{"compound": "Zn-on-Hf substitutional defect near the amorphous HfO₂/amorphous InGa₃Zn₂O₈ heterointerface", "system": "interface 2, depth 0.9 Å into a-HfO₂, 6 oxygen neighbors", "method": "HISS", "remark": "one site in one model; a metastable level in HSE06; the glass itself may hold the carrier; includes a wider rearrangement of the stack; involves a charge at which the stack's own anions bond to each other; not converged with the cell's size; the same calculation in HSE06 missed its lab check", "defect level (+1/0) above E_V of a-InGa₃Zn₂O₈ [eV]": 0.74}
{"compound": "In-on-Al substitutional defect near the amorphous Al₂O₃/amorphous InGa₃Zn₂O₈ heterointerface", "system": "interface 2, depth 2.3 Å into a-Al₂O₃, 4 oxygen neighbors", "method": "r²SCAN", "remark": "one site in one model; a metastable level in HSE06; the glass itself may hold the carrier; involves a charge at which the stack's own anions bond to each other; the same calculation in HSE06 missed its lab check", "defect level (+2/+1) above E_V of a-InGa₃Zn₂O₈ [eV]": 0.34}